Crystal & Case & Functional & Remark & Result \\
\hline
one additional Ar atom incorporated in an amorphous WSi$_2$ matrix & in one cell, at the most stable site, with nearby atoms W 2.51, Si 2.82, Si 2.87 Å away, without zero-point energy & PBEsol on rescaled r²SCAN geometries & not checked against measurements; a site's energy may be too low, if the glass itself settled; a cell of the glass isn't fully settled; a most stable site has a host atom moved to another place, and a lower one may have been missed; a learned potential made the glass & lowest solution energy per atom vs. Ar gas 5.15 eV \\
an extra Ar atom in amorphous TaN & mean over cells, without zero-point energy & r²SCAN & not checked against measurements; a most stable site has a host atom moved to another place, and a lower one may have been missed; a learned potential made the glass & lowest solution energy per atom vs. Ar gas 3.49 eV \\
one additional N atom incorporated in an amorphous Al$_{60}$Ti$_{40}$ matrix & in one cell, at the most stable site, with nearby atoms Ti 1.98, Ti 2.00, Al 2.10, Ti 2.10, Ti 2.15, Ti 2.18 Å away, without zero-point energy & PBEsol on rescaled r²SCAN geometries & not checked against measurements; a learned potential made the glass & solution energy per atom at the energetically most favourable site, relative to N$_2$(g) -3.19 eV \\
an extra O atom in amorphous Mo36Si18N46 & mean over cells, without zero-point energy & r²SCAN & not checked against measurements; a most stable site has a host atom moved to another place, and a lower one may have been missed; a learned potential made the glass & absorption energy per atom at the most stable site relative to triplet-state O$_2$ gas -3.53 eV \\
one additional Cl atom incorporated in an amorphous Ru$_{80}$P$_{20}$ matrix & one supercell, lowest-energy site, neighbors Ru 2.31, Ru 2.34, Ru 2.38, Ru 2.47, Ru 2.56, Ru 2.79 Å, no zero-point energy & RPBE on rescaled r²SCAN geometries & not checked against measurements; a most stable site has a host atom moved to another place, and a lower one may have been missed; a learned potential made the glass & solution energy per atom at the energetically most favourable site, relative to Cl$_2$(g) 1.92 eV \\
an extra C atom in amorphous Ti47N33O20 & mean over cells, without zero-point energy & RPBE on rescaled r²SCAN geometries & not checked against measurements; a site's energy may be too low, if the glass itself settled; a most stable site has a host atom moved to another place, and a lower one may have been missed; a learned potential made the glass & solution energy at the most stable site per atom, relative to diamond -0.83 eV \\
one additional O atom incorporated in an amorphous Ru$_{46}$W$_{28}$N$_{26}$ matrix & before zero-point correction, for one supercell, atom in its lowest-energy position 2.08 Å, 2.09 Å, 2.12 Å and 2.29 Å from four nearby W atoms & PBEsol on rescaled r²SCAN geometries & not checked against measurements; a most stable site has a host atom moved to another place, and a lower one may have been missed; a learned potential made the glass & absorption energy per atom at the most stable site relative to triplet-state O$_2$ gas -2.00 eV \\
one additional O atom incorporated in an amorphous Ru$_{80}$P$_{20}$ matrix & before zero-point correction, for one supercell, atom in its lowest-energy position 1.97 Å, 2.01 Å, 2.01 Å and 2.04 Å from four nearby Ru atoms & r²SCAN & not checked against measurements; a learned potential made the glass & absorption energy per atom at the most stable site relative to triplet-state O$_2$ gas -0.56 eV \\
an extra S atom in amorphous Ti37Al27C36 & mean over cells, without zero-point energy & PBEsol on rescaled r²SCAN geometries & not checked against measurements; a site's energy may be too low, if the glass itself settled; a cell of the glass isn't fully settled; a most stable site has a host atom moved to another place, and a lower one may have been missed; the glass itself settled at a site, which makes this unsure; a learned potential made the glass & absorption energy per atom at the most stable site relative to triplet-state S$_2$ gas -2.46 eV \\
one additional S atom incorporated in an amorphous TaN matrix & in one cell, at the most stable site, with nearby atoms Ta 2.45, Ta 2.50, Ta 2.55, Ta 2.61, N 2.67, Ta 2.69, N 2.73, Ta 3.06 Å away, without zero-point energy & RPBE on rescaled r²SCAN geometries & not checked against measurements; a most stable site has a host atom moved to another place, and a lower one may have been missed; a learned potential made the glass & absorption energy per atom at the most stable site relative to triplet-state S$_2$ gas -1.42 eV \\
an extra F atom in amorphous Ru72B28 & mean over cells, without zero-point energy & RPBE on rescaled r²SCAN geometries & not checked against measurements; a most stable site has a host atom moved to another place, and a lower one may have been missed; a site's energy may be too low, if the glass itself settled; a learned potential made the glass & solution energy per atom at the energetically most favourable site, relative to F$_2$(g) -0.25 eV \\
an extra S atom in amorphous WN & in one cell, at the most stable site, with nearby atoms W 2.50, W 2.52, W 2.53, W 2.59, N 2.63, W 2.65, N 2.70, W 2.77, N 2.80 Å away, without zero-point energy & RPBE on rescaled r²SCAN geometries & not checked against measurements; a learned potential made the glass & absorption energy per atom at the most stable site relative to triplet-state S$_2$ gas -0.85 eV \\
one additional Br atom incorporated in an amorphous TiSi matrix & averaged over cells, excluding ZPE & PBEsol on rescaled r²SCAN geometries & not checked against measurements; a site's energy may be too low, if the glass itself settled; a most stable site has a host atom moved to another place, and a lower one may have been missed; a learned potential made the glass & solution energy per atom at the energetically most favourable site, relative to Br$_2$(g) 0.09 eV \\
one additional Cl atom incorporated in an amorphous Ti$_{37}$Al$_{27}$C$_{36}$ matrix & in one cell, at the most stable site, with nearby atoms Al 2.30, Ti 2.41, Ti 2.57, Ti 2.71 Å away, without zero-point energy & RPBE on rescaled r²SCAN geometries & not checked against measurements; the glass itself settled at a site, which makes this unsure; a most stable site has a host atom moved to another place, and a lower one may have been missed; a learned potential made the glass & solution energy per atom at the energetically most favourable site, relative to Cl$_2$(g) -0.69 eV \\
one additional S atom incorporated in an amorphous Ti$_{35}$Si$_{22}$N$_{43}$ matrix & averaged over cells, excluding ZPE & PBEsol on rescaled r²SCAN geometries & not checked against measurements; a site's energy may be too low, if the glass itself settled; a most stable site has a host atom moved to another place, and a lower one may have been missed; the glass itself settled at a site, which makes this unsure; a learned potential made the glass & absorption energy per atom at the most stable site relative to triplet-state S$_2$ gas -2.41 eV \\
one additional N atom incorporated in an amorphous Ru$_{70}$Ta$_{30}$ matrix & in one cell, at the most stable site, with nearby atoms Ru 2.03, Ta 2.06, Ta 2.07, Ta 2.17, Ru 2.24 Å away, without zero-point energy & r²SCAN & not checked against measurements; a learned potential made the glass & solution energy per atom at the energetically most favourable site, relative to N$_2$(g) -1.49 eV \\